First-principles data

rhombohedral Sb (R-3m) (at 6 GPa) was studied in DFT (PBE) (remark: doubtful), where its mean density of states in a window of roughly ±0.2 eV centred on EF equals 0.152 states/eV per atom. CaPd2 (Fd-3m) (on the lattice of BaPd2) was studied in DFT (PBE), where its mean density of states in a window of roughly ±0.2 eV centred on EF equals 0.584 states/eV per atom. Within DFT-LDA, WMo (Cmmm, No. 65) (ε_biax = -4.5% in the (001) plane, all other strains zero) is found to have a mean density of states in a window of roughly ±0.2 eV centred on EF of 0.539 states/eV per atom and a mean Fermi speed of 8.523 10⁵ m/s. Within DFT (PBE), TiMoRu6 (P-6m2) is found to have a mean density of states in a window of roughly ±0.2 eV centred on EF of 1.303 states/eV per atom. GaSb3Se4Te2 (R3m, No. 160) was studied in DFT-LDA (remark: doubtful), where its mean density of states in a window of roughly ±0.2 eV centred on EF equals 0.083 states/eV per atom. Within optB88-vdW, Ti3VC2N2 (Cm, No. 8) (under biaxial strain of -1.2% in the (001) plane) is found to have a mean density of states in a window of roughly ±0.2 eV centred on EF of 0.424 states/eV per atom. Within DFT (PBEsol), a two-dimensional crystal of SnSeTe is found to have a mean density of states in a window of roughly ±0.2 eV centred on EF of 0.627 states/eV per atom. Within DFT (PBEsol), AgSi3 (P63/mmc, No. 194) (remark: doubtful) is found to have a mean density of states in a window of roughly ±0.2 eV centred on EF of 0.366 states/eV per atom. Within PBE+D3(BJ), WReS3Se (P3m1, No. 156) is found to have a mean density of states in a window of roughly ±0.2 eV centred on EF of 0.464 states/eV per atom, a spin polarisation near the Fermi level of 18.92 % and a maximum spin magnetic moment on a single atom of 0.445 Bohr magnetons. Within DFT (PBE), CsGaOS (Pmm2, No. 25) (at the lattice parameters of CsInOS) (remark: doubtful) is found to have a mean density of states in a window of roughly ±0.2 eV centred on EF of 0.080 states/eV per atom. Within DFT (PBEsol), CsV2P2 (I4/mmm, No. 139) is found to have a mean density of states in a window of roughly ±0.2 eV centred on EF of 0.863 states/eV per atom. Within DFT (PBEsol), Pt2CuZn (Fm-3m, No. 225) (remark: doubtful) is found to have a mean density of states in a window of roughly ±0.2 eV centred on EF of 0.173 states/eV per atom. VW2 (Fmmm, No. 69) (under biaxial strain of -0.8% in the (001) plane) was studied in LDA+SOC, where its mean density of states in a window of roughly ±0.2 eV centred on EF equals 0.516 states/eV per atom and its mean Fermi speed equals 6.496 10⁵ m/s. Within r2SCAN meta-GGA, Ti2ZrCN2 (I4/mmm) is found to have a mean density of states in a window of roughly ±0.2 eV centred on EF of 0.379 states/eV per atom. MoPtNiAl3 (Amm2, No. 38) (uniaxial strain ε = +2.4% along [100]) was studied in DFT-LDA, where its mean density of states in a window of roughly ±0.2 eV centred on EF equals 0.604 states/eV per atom. rock-salt tin antimonide (Fm-3m, No. 225) (uniaxial strain ε = +1% along [001]) was studied in r2SCAN meta-GGA, where its mean density of states in a window of roughly ±0.2 eV centred on EF equals 0.395 states/eV per atom, its mean Fermi speed equals 14.28 10⁵ m/s, its total energy per atom referenced to zero strain equals 0.988 meV atom⁻¹ and its uniaxial tensile stress (negative in compression) equals 1.182 GPa. Within DFT (PBEsol), hexagonal close-packed iridium is found to have a mean density of states in a window of roughly ±0.2 eV centred on EF of 1.214 states/eV per atom and a mean Fermi speed of 5.162 10⁵ m/s. Within DFT (PBE), Hf2TiVN4 (P2/m, No. 10) is found to have a mean density of states in a window of roughly ±0.2 eV centred on EF of 0.395 states/eV per atom, a spin polarisation near the Fermi level of -7.65 % and a maximum spin magnetic moment on a single atom of 1.119 Bohr magnetons. Within r2SCAN+SOC, Y2Al5In (I4/mmm, No. 139) is found to have a mean density of states in a window of roughly ±0.2 eV centred on EF of 0.317 states/eV per atom, a modulus of rigidity (Hill average) of 65.00 GPa, a VRH Young's modulus of 152.3 GPa, a C11 of 167.3 GPa, a C12 of 32.18 GPa and a C13 of 33.35 GPa. Within r2SCAN meta-GGA, Ni4Sn3Si (Pm, No. 6) (under biaxial strain of -1.5% in the (010) plane) is found to have a mean density of states in a window of roughly ±0.2 eV centred on EF of 0.295 states/eV per atom, a total energy per atom referenced to zero strain of 2.823 meV atom⁻¹ and an average in-plane stress (tensile positive) of -1.501 GPa. Pb4C3Ge (P3m1, No. 156) was studied in r2SCAN meta-GGA, where its mean density of states in a window of roughly ±0.2 eV centred on EF equals 0.300 states/eV per atom. Within DFT (PBEsol), Hg2B (Pnnm, No. 58) (at the lattice parameters of Ag2B) is found to have a mean density of states in a window of roughly ±0.2 eV centred on EF of 0.331 states/eV per atom. Within MS2, AuCu (P-6m2, No. 187) is found to have a mean density of states in a window of roughly ±0.2 eV centred on EF of 0.307 states/eV per atom and a mean Fermi speed of 11.08 10⁵ m/s. ZrMoO4F2 (Pmmm, No. 47) was studied in DFT (PBEsol), where its mean density of states in a window of roughly ±0.2 eV centred on EF equals 0.238 states/eV per atom.